crystal, system, theory, remark, energy relative to Ab Bc stacking [meV per unit cell], interlayer spacing d (between the facing atomic planes) [Å]
parallel bilayer of BN in Ab Ab stacking, "ε_xx = ε_yy = -2%, atomic planes listed from the bottom, A/B/C for anions and a/b/c for cations", LDA, not checked against measurements, 24.42, 3.559